DFT results

* initially bare tetragonal SrTiO3(001), SrO-ended, after replacing 14.9 O per nm² by S, 1.21 nm² cell: r2SCAN+rVV10 (remark: a rebuilt layer, which a real surface needn't reach; from a provisional projection; the slab may be too thin) mean S-Sr ICOHP (added S bonded to 3 Sr and 1 Ti, with at least one of those over 0.6 Å above it) -0.93 eV, mean S-Sr bond order ICOBI (added S bonded to 3 Sr and 1 Ti, with at least one of those over 0.6 Å above it) 0.14, mean S-Ti ICOHP (added S bonded to 3 Sr and 1 Ti, with at least one of those over 0.6 Å above it) -4.18 eV, mean S-Ti bond order ICOBI (added S bonded to 3 Sr and 1 Ti, with at least one of those over 0.6 Å above it) 1.01